Simulation summary

Formula; Space group; System; Method; Remark; Result
CdO₄Sn₂Zn; P4/mmm, no. 123; -; DFT-PBEsol; -; energy of formation -0.91 eV per atom
NbS₄W; Pm, no. 6; 2D sheet, 1 layer; DFT (LDA); -; density of states within about 0.2 eV of the Fermi level 0.491 states/eV per atom
Ga5AlAs6; R3; neutral As vacancy (site 4 of 4), 24-atom cell, from the pure elements; PET-OMat-S+D3(BJ) (machine-learned potential); -; defect formation energy 3.07 eV
Si₄Sn; Cm, no. 8; -; DFT-HSE06; -; "computed widest gap near the Fermi level 0.635 eV; computed gap between filled and empty levels 0.635 eV"
O₈SiSn₃; R3̄, no. 148; neutral oxygen vacancy defect (next to 3 Sn), 24-atom cell, from the pure elements; WC; doubtful: it includes the strain energy of another functional's geometry; defect formation energy 3.36 eV
AlCu₂InO₄; P3̄m1, no. 164; neutral aluminum-on-indium antisite defect, 32-atom cell; DFT-PBE; -; "mean outward shift of the defect site's first shell of neighbours -0.190 Å; largest shift of a host atom 0.191 Å"
HfTa4C5; Immm; neutral C interstitial, 30-atom cell, from the pure elements; PET-OMat-S (machine-learned potential); -; defect formation energy 4.99 eV
Al₄AsP₂Sb; P1, no. 1; neutral interstitial aluminum, 32-atom cell; DFT-PBE; -; largest shift of a host atom 0.197 Å
BaMn2Sb2; I4/mmm; (101) surface, 4.2 Å film; DFT-PBE; not the ground state; work function 3.80 eV
Al₄GaInN₆; Cm, no. 8; neutral aluminum vacancy defect (site 1 of 4), 24-atom cell; DFT-r2SCAN; -; "net spin moment of the cell 3 μB; largest spin moment on one atom 0.535 μB"
LaLuO3; P21/m; (100) surface, 11.9 Å film; DFT-r2SCAN; -; "mean distance to the nearest neighbour 2.227 Å; distance between the film's outermost nuclei 10.92 Å; shortest distance between two atoms 2.097 Å"
Ge₃LaRh; I4mm, no. 107; -; DFT (LDA); -; density of states within about 0.2 eV of the Fermi level 0.325 states/eV per atom
HfS₈Zr₃; P1, no. 1; -; DFT-PBEsol; -; mean electron mass 0.71 electron masses
ReTa; Cmmm, no. 65; -; DFT-PBE; -; "density of states within about 0.2 eV of the Fermi level 0.510 states/eV per atom; mean Fermi velocity 7.034 10⁵ m/s"
In₂NP (112̄0); P3m1, no. 156; 3.9 Å film; LAK; doubtful: it includes the strain energy of another functional's geometry; surface energy 0.45 J/m²
L21 InMnNi₂ (110); -; 8.4 Å film; DFT-PBE; doubtful: it includes the strain energy of another functional's geometry; surface energy 1.23 J/m²